Simulation summary

Calculations on an O atom (bonded to 1 In, 1 Ga and 1 Zn; 3.57 Å from the defect) at an O vacancy holding two H (charge 0; as two H on metals; the missing O was bonded to 2 In and 2 Zn; nearest metals In at 2.0 Å, Zn at 2.2 Å, In at 2.3 Å, Zn at 2.5 Å and Zn at 3.5 Å) in InGaZnO₄ (amorphous, low density, 5.53 g/cm³) with r²SCAN (remark: not checked against measurements; a learned potential made the glass; with the core hole its sign may differ) yield an initial-state contribution to the O 1s binding energy shift from the average over O atoms in the defect-free film of -0.43 eV and an initial-state O 1s core-level shift (CLS) from the same atom's binding energy in the pristine structure of -0.03 eV.

With r²SCAN, we obtain for an O atom (bonded to 2 In and 1 Ga; 2.51 Å from the defect) at interstitial H (charge -1; as H on metal; nearest metals In at 1.9 Å, In at 2.0 Å, Ga at 2.8 Å, Ga at 3.0 Å and In at 3.3 Å) in amorphous In-Ga-Zn oxide (In:Ga:Zn = 2:2:1) (remark: not checked against measurements; a learned potential made the glass; usually not the lowest form at this charge; without the cell's charged background, about 0.2 eV higher per unit of positive charge; with the core hole its sign may differ) an initial-state contribution to the O 1s binding energy shift from the average over O atoms in the defect-free film of -0.64 eV and an initial-state O 1s core-level shift (CLS) from the same atom's binding energy in the pristine structure of -0.21 eV.

With r²SCAN, we obtain for an O atom (bonded to 1 In, 1 Ga and 2 Zn; 3.95 Å from the defect) at interstitial H (charge +1; as a hydroxyl; nearest metals Zn at 2.6 Å, In at 2.6 Å, In at 2.6 Å, Zn at 3.0 Å and Ga at 3.0 Å) in amorphous In-Ga-Zn oxide (In:Ga:Zn = 2:1:1) (remark: not checked against measurements; a learned potential made the glass; without the cell's charged background, about 0.2 eV higher per unit of positive charge; with the core hole its sign may differ) an initial-state contribution to the O 1s binding energy shift from the average over O atoms in the defect-free film of 0.71 eV and an initial-state O 1s core-level shift (CLS) from the same atom's binding energy in the pristine structure of 0.12 eV.

With r²SCAN, we obtain for an O atom (bonded to 1 In and 3 Zn; 3.23 Å from the defect) at an O vacancy holding one H (charge -1; as H on metal; the missing O was bonded to 2 In and 2 Zn; nearest metals In at 1.3 Å, In at 1.7 Å, In at 2.8 Å, Zn at 3.8 Å and Ga at 3.8 Å) in amorphous In-Ga-Zn oxide (In:Ga:Zn = 3:1:2) (remark: not checked against measurements; a learned potential made the glass; metals trap two of the electrons, and in HSE06 such forms are almost never as stable as charge +1; without the cell's charged background, about 0.2 eV higher per unit of positive charge; with the core hole its sign may differ) an initial-state contribution to the O 1s binding energy shift from the average over O atoms in the defect-free film of 0.10 eV and an initial-state O 1s core-level shift (CLS) from the same atom's binding energy in the pristine structure of -0.04 eV.

With r²SCAN, we obtain for an O atom (bonded to 3 Ga; 3.37 Å from the defect) at interstitial H (charge +1; as a hydroxyl; nearest metals Ga at 2.4 Å, Ga at 2.5 Å, Ga at 2.6 Å, Ga at 2.7 Å and Ga at 3.2 Å) in amorphous Ga2O3 (remark: not checked against measurements; a learned potential made the glass; without the cell's charged background, about 0.2 eV higher per unit of positive charge; with the core hole its sign may differ) an initial-state contribution to the O 1s binding energy shift from the average over O atoms in the defect-free film of 0.40 eV and an initial-state O 1s core-level shift (CLS) from the same atom's binding energy in the pristine structure of 0.13 eV.

With r²SCAN, we obtain for an O atom (bonded to 2 In and 2 Zn; 3.43 Å from the defect) at interstitial H (charge +1; as a hydroxyl; nearest metals Zn at 2.5 Å, In at 2.6 Å, Zn at 2.6 Å, Zn at 2.6 Å and Zn at 2.6 Å) in non-crystalline In-Zn oxide of metal composition In:Zn = 1:3 (remark: not checked against measurements; a learned potential made the glass; without the cell's charged background, about 0.2 eV higher per unit of positive charge; with the core hole its sign may differ) an initial-state contribution to the O 1s binding energy shift from the average over O atoms in the defect-free film of 0.08 eV and an initial-state O 1s core-level shift (CLS) from the same atom's binding energy in the pristine structure of -0.01 eV.

With r²SCAN, we obtain for an O atom (bonded to 3 In; 3.76 Å from the defect) at interstitial H (charge -1; as H on metal; nearest metals Zn at 1.7 Å, Ga at 1.7 Å, Zn at 2.3 Å, Zn at 2.7 Å and Ga at 3.1 Å) in amorphous In-Ga-Zn oxide (In:Ga:Zn = 4:1:1) (remark: not checked against measurements; a learned potential made the glass; usually not the lowest form at this charge; without the cell's charged background, about 0.2 eV higher per unit of positive charge; with the core hole its sign may differ) an initial-state contribution to the O 1s binding energy shift from the average over O atoms in the defect-free film of 0.35 eV and an initial-state O 1s core-level shift (CLS) from the same atom's binding energy in the pristine structure of 0.20 eV.

With r²SCAN, we obtain for an O atom (bonded to 1 In and 2 Ga; 3.28 Å from the defect) at interstitial H (charge -1; as a hydroxyl; nearest metals Ga at 2.5 Å, In at 2.5 Å, Ga at 2.6 Å, Ga at 3.0 Å and Ga at 3.0 Å) in amorphous InGaZnO_x (In/Ga/Zn molar ratio 2/3/1) (remark: not checked against measurements; a learned potential made the glass; it may ionize in a larger cell; metals trap two of the electrons, and in HSE06 such forms are almost never as stable as charge +1; without the cell's charged background, about 0.2 eV higher per unit of positive charge; with the core hole its sign may differ) an initial-state contribution to the O 1s binding energy shift from the average over O atoms in the defect-free film of 0.08 eV and an initial-state O 1s core-level shift (CLS) from the same atom's binding energy in the pristine structure of -0.11 eV.